First-principles data

Compound & Symmetry & Theory & Number of 3d electrons per nickel atom in filled states & DOS-weighted average of E − E$_F$ over occupied Ni 3d states [eV] & Number of 3d electrons per copper atom in filled states & DOS-weighted average of E − E$_F$ over occupied Cu 3d states [eV] \\
\hline
Ni$_3$Cu & Cmmm, orthorhombic & r2SCAN meta-GGA & 8.8 & -2.05 & 9.7 & -3.07 \\